Simulation summary

ωB97X-D3(BJ) predicts that gaseous ZnH(OtBu)⁺ (doublet, cation of: (tert-butoxo)hydridozinc) has a Zn–H interatomic distance (central atom to ligand) of 1.505 angstrom, an internuclear separation R(Zn–O) of 1.906 angstrom and a ∠H–Zn–O of 179 degrees.

r2SCAN gives Ge (Fd-3m) with Tl on 0.781% of the Ge sites (3.4×10²⁰ cm⁻³) (periodic array of neutral dopants, at the undoped r2SCAN lattice, no spin-orbit coupling, conduction band edge taken at L) (remark: not checked against measurements) a doping-induced shift of the lowest sublevel of the split valence band edge of -0.523 eV, a spectral weight carried by the lowest component of the split valence band maximum of 9 %, a shift of the second-lowest VBM sublevel (doped − undoped) of 0.103 eV and a spectral weight of the second-lowest VBM-derived level of 90 %.

transition-state theory on RPBE//r2SCAN+rVV10 gives the reaction SiCl4(g) → SiCl3* + Cl* (dissociative adsorption; SiCl3 goes to the Ge atom and Cl to the Si atom) at neighbouring atoms of two dimers in one row (bare Si and bare Ge) on H-terminated Si(001)-(2×1) except at the reaction site (cell cross-section 2.36 nm² parallel to the surface) (remark: r2SCAN+rVV10 missed its lab check on barriers) a log10(rate/s⁻¹) per free site from the gas at 1 Torr, 400 °C of -3.7, a log10(rate/s⁻¹) per free site from the gas at 1 Torr, 600 °C of -2.4, a log10(rate/s⁻¹) per free site from the gas at 1 Torr, 800 °C of -1.5 and a log10(rate/s⁻¹) per free site from the gas at 1 Torr, 1000 °C of -0.9.

RPBE on r2SCAN+rVV10 geometries gives (001)-oriented polar orthorhombic Hf<sub>0.5</sub>Zr<sub>0.5</sub>O<sub>2</sub> (space group Pca2_1) between short-circuited titanium-terminated TiN(111) electrodes (8 cation planes thick, ordered alloy, rock-salt TiN strained to fit the film, abrupt single-domain model, polarization counted from cubic fluorite, with 1 O removed for each outermost cation at its top interface, polarized toward the top interface) (remark: not checked against measurements; an energy is sensitive to spin; the reference film became distorted at an interface; includes any change in the interface's reconstruction) an O extraction energy from the stoichiometric interface (μ<sub>O</sub> from O<sub>2</sub> at 0 K, no correction applied) of 4.74 eV per O removed.

ωB97M-V//ωB97X-D3(BJ) predicts that the gas-phase reaction SiHCl<sub>3</sub> + CH<sub>3</sub>OH → SiHCl<sub>2</sub>OCH<sub>3</sub> + HCl has an Eckart tunnelling correction κ for the highest-energy TS at 100 °C of 1, an Eckart tunnelling correction κ for the highest-energy TS at 200 °C of 1, an Eckart tunnelling correction κ for the highest-energy TS at 300 °C of 1 and an Eckart tunnelling correction κ for the highest-energy TS at 400 °C of 1.

rev-vdW-DF2//r2SCAN+rVV10 predicts that the reaction O-H* + SiH2(NEt2)2 → O-SiH2(NEt2)* + HNEt2 (first ligand exchange) on amorphous SiO2 with 4.1 OH per nm² (1.45 nm² cell) (remark: r2SCAN+rVV10 missed its lab check on barriers; a higher saddle may lie on the way; one patch of a glass that a learned potential made) has a surface reaction barrier from the adsorbed reactant, E<sub>act</sub> of 0.19 eV, a transition state energy with respect to the isolated reactants of -0.93 eV and an overall energy barrier including desorption (largest rise from any state to a later one) of 0.19 eV.

r2SCAN predicts that Ag substituting for Ni at the Σ3 (112)[1-10] symmetric tilt grain boundary in CsCl-type NiAl (one solute atom per 0.80 nm²) (remark: not checked against measurements) has a solute-induced change in the work of separation per solute atom in the Rice-Wang model, lowest-energy site on either fracture surface (negative = embrittling) of -1.14 eV, a ΔW<sub>sep</sub> (solute at its lowest-energy fracture-surface site) of -0.23 J m⁻² and a free-surface segregation energy ΔE<sub>seg</sub>^FS in NiAl, relative to the solute on a substitutional bulk site, for the most stable site on either fracture surface (negative = segregation favored) of -1.49 eV.

PBE0-D3(BJ)//ωB97X-D3(BJ) predicts that the gas-phase dissociation Ni(OH)(acac) → Ni(acac) + OH (acac: acetylacetonato) (remark: not checked against measurements) has a 0 K bond dissociation energy of 3.52 eV.

harmonic transition-state theory on optB88-vdW//rev-vdW-DF2 predicts that the reaction TiCpCl3* + H* → TiCl3* + CpH* on Si-terminated TiSi(210) (axes b < c < a) (remark: the same calculation in rev-vdW-DF2 missed its lab check on barriers; the saddle is only one stage's, and another may be higher; a lower path, on which other bonds change too, may exist; a much lower path may exist; DFT didn't follow the whole path) has a log10(k<sub>f</sub>/s⁻¹) at 200 °C, per site at unit coverages of -0.9, a log10(k<sub>f</sub>/s⁻¹) at 300 °C, per site at unit coverages of 1.5, a log10(k<sub>f</sub>/s⁻¹) at 400 °C, per site at unit coverages of 3.3 and a log10 of the reverse reaction rate per site in s⁻¹ at unit coverages and 300 °C of 6.0.

r2SCAN predicts that Zn-Ti co-doped wurtzite AlN with 12.5% Zn and 12.5% Ti on the cation sites (stress-free, Al<sub>36</sub>Zn<sub>6</sub>Ti<sub>6</sub>N<sub>48</sub> SQS supercell, one configuration) (remark: the same calculation in r2SCAN+rVV10 missed its lab check) has a k<sub>t</sub>^2 of 7.9 %.

LDA predicts that polar orthorhombic (Pca21) Hf0.5Zr0.5O2 with Al on 6.25% of the cation sites and compensating vacancies on 1.56% of the O sites ((001) film at -1% biaxial strain, one quasi-random Hf15Zr15Al2O63 cell, uniform polarization reversal with oxygen crossing the cation planes, through Pbcm) (remark: the same calculation in r2SCAN+rVV10 missed its lab check; real films switch at far lower fields) has an E<sub>c</sub>,int from the path's maximum slope, forward direction of 18.3 MV/cm and a backward-switching intrinsic E<sub>c</sub>, from the steepest gradient of the energy–polarization path of 15.2 MV/cm.

r2SCAN on r2SCAN+rVV10 geometries gives a surface Si atom (bonded to 3 Si, and to Hf of the adsorbate; 0.1 Å above the adsorbate-free surface's top heavy atom) beside the adsorbed product of the step Si-H* + HfCl4 → Si-HfCl3* + HCl on Si(110), with one H on each top Si atom (coverage 0.80 per nm²) (remark: the product may have lower forms) a ground-state partial charge on Si from Bader analysis of -0.31 e and a Bader charge on Si in the core-hole state, including the charge of the hole of -1.50 e.

PBEsol gives In<sub>2</sub>Sr<sub>4</sub>N [I4<sub>1</sub>/amd] (crystal structure from r2SCAN) a ballistic conductance per unit area across the (001) plane of 0.0507 ×10¹⁵ S/m², a ballistic conductance per unit area across the (100) plane of 0.221 ×10¹⁵ S/m², a ballistic conductance per unit area across the (110) plane of 0.231 ×10¹⁵ S/m², a ballistic conductance per unit area across the (101) plane of 0.219 ×10¹⁵ S/m² and a ballistic conductance per unit area across the (111) plane of 0.230 ×10¹⁵ S/m².

rev-vdW-DF2//r2SCAN+rVV10 predicts that O<sub>2</sub> on the wurtzite ZnO(10-10) facet, hydroxylated with 3.0 terminal and 3.0 bridging OH per nm² and carrying 3.0 H<sub>2</sub>O per nm² (adsorbed without dissociation, 0.75/nm²) (remark: not checked against measurements) has an E<sub>ad</sub> (negative values indicate attraction to the surface) of -0.12 eV.

r2SCAN+rVV10 predicts that a 5-layer-thick WSe<sub>2</sub> film stacked AbA-CaC-AcA-CbC-BcB (atomic planes listed from the bottom, A/B/C for anions and a/b/c for cations) (remark: not checked against measurements) has a conduction band edge at a fraction 0.53 of the path from Γ to K with respect to the vacuum level above the slab of -3.866 eV, a layer 1 contribution to the CBM (layers counted from the bottom) of 8 %, a layer 2 contribution to the CBM (layers counted from the bottom) of 31 %, a layer 3 contribution to the CBM (layers counted from the bottom) of 37 %, a layer 4 contribution to the CBM (layers counted from the bottom) of 18 % and a layer 5 contribution to the CBM (layers counted from the bottom) of 6 %.

PBE0-D3(BJ)//ωB97X-D3(BJ) gives the gas-phase dissociative electron attachment e⁻ + SbMe2 → SbMe⁻ + CH3 (remark: not checked against measurements) a thermochemical threshold at 0 K of 1.29 eV.

r2SCAN gives interstitial oxygen in amorphous indium gallium zinc oxide (In:Ga:Zn = 1:3:2) (at a site where it rests at charge 0 as a peroxide ion, with O bonded to Zn at 1.98 Å, Zn at 2.07 Å, and O bonded to Ga at 1.85 Å, Ga at 2.13 Å, Fermi level at the conduction band minimum, against ½O2) (remark: a learned potential made the glass; not checked against measurements, and a related check on crystals missed; one site in one model) an E<sub>form</sub>, charge state 0 of 0.84 eV.

harmonic transition-state theory on rev-vdW-DF2 gives Al(Me-amd)(CH<sub>3</sub>)<sub>2</sub>(a) → Al(CH<sub>3</sub>)<sub>2</sub>(a) + Me-amd(a) over Al<sub>3</sub>Sc(111) with Al/Sc termination (Me-amd: N,N'-dimethylacetamidinate) (remark: this method missed its lab check on barriers) a log10 of the rate constant of the forward reaction in s⁻¹ at 200 °C of 8.5, a log10 of the rate constant of the forward reaction in s⁻¹ at 300 °C of 9.1, a log10 of the rate constant of the forward reaction in s⁻¹ at 400 °C of 9.6, a log10 of the reverse reaction rate per site in s⁻¹ at unit coverages and 300 °C of 5.9 and a common logarithm of the reaction probability per molecule striking the surface from the gas at 300 °C of -0.8.

r2SCAN predicts that Cr substituting for Rh at an intrinsic stacking fault (ISF) on (111) in Rh [Fm-3m] has a magnetic moment of the chromium atom on the lattice site closest to the fault of 2.52 μB and a magnetic moment of Cr far from the fault of 2.49 μB.

HSE06 predicts that an O vacancy near the interface of amorphous HfO2 on amorphous InGaZn4O7 (0.8 Å into the amorphous HfO2 from interface 2, at a site bonded to 3 Hf, Fermi level at the VBM of amorphous InGaZn4O7, against O2 molecules) (remark: one site in one model; the defect moves or rebonds away from this site; not converged with the cell's size; a lower structure may be missing; not checked against measurements) has an E<sub>form</sub>(q = +2) of -2.41 eV.

optB88-vdW//r2SCAN+rVV10 predicts that the reaction Ru(tmm)(CO)3 → Ru(tmm)(CO)2* + CO* (Ru(tmm)(CO)3 = tricarbonyl(trimethylenemethane)ruthenium) at a full inhibitor layer of thiophene (bound by thiophene → C4H4S*; 2.5 per nm²) on pristine Ru(0001) (cell footprint 1.57 nm²) (remark: not checked against measurements; an unconfirmed saddle) has a TS energy relative to separated reactants of -0.13 eV, an E<sub>TS</sub> − E<sub>IS</sub>, with the adsorbed state as initial state (IS) of 0.78 eV and a change in transition-state energy on inhibition, inhibited minus uninhibited, most favourable site on each surface of 3.02 eV.

r2SCAN predicts that an In atom (with a share of the trapped electrons; neighbours O at 2.11 and 2.21 Å; nearest metal Zn at 2.66 Å; 2.28 Å from the defect) at an O vacancy holding one H (charge -1; as H on metal; the missing O was bonded to 2 In and 1 Zn; nearest metals Zn at 1.8 Å, In at 2.3 Å, In at 2.3 Å, Ga at 3.2 Å and Ga at 3.7 Å) in amorphous InGaZnO4 of low density (4.75 g/cm³) (remark: such values missed their lab check, which had only other elements; a learned potential made the glass; metals trap two of the electrons, and in HSE06 such forms are almost never as stable as charge +1) has a ¹¹⁵In NQCC (C_Q) of 396 MHz and a quadrupolar asymmetry of 0.58.

r2SCAN gives the P21/c monoclinic phase of HfO<sub>2</sub> with Al dopants at 12.5% of cation sites and charge-neutralizing O vacancies at 3.12% of sites (ε<sub>xx</sub> = ε<sub>yy</sub> = +2% referred to the polar phase's (111) plane, this phase's own lowest-energy orientation, one SQS realization, Hf<sub>28</sub>Al<sub>4</sub>O<sub>62</sub>) (remark: not checked against measurements; the monoclinic phase is strongly distorted) an average low-frequency dielectric constant at constant strain of 22.4, an out-of-plane static dielectric constant at constant strain, long axis about 55° and twofold axis about 55° off the film normal, the normal lying in its acute angle of 18.3, an orientationally averaged ε<sub>∞</sub> of 4.29, a smallest principal value of ε<sub>r</sub>^S (static) of 16.5, an intermediate principal value of the clamped static dielectric tensor of 22.0 and a highest principal component of the static clamped-strain permittivity of 28.7.

ωB97M-V/SMD//B3LYP-D4 with no outer waters gives the [In(C<sub>3</sub>H<sub>6</sub>NO<sub>3</sub>)(H<sub>2</sub>O)<sub>4</sub>]²⁺ complex in water (octahedral, singlet, ligand bound by 1 amine N and 1 carboxyl O, protonated at alcohol O; ligand, in any protonation state: L-serinate) a WBI of the In–O bond to the ligand's carboxyl group of 0.39, an In–ligand Wiberg bond order (amine N donor) of 0.38, an In–O<sub>w</sub> Wiberg bond index (min) of 0.30 and a WBI_max(In–OH₂) of 0.32.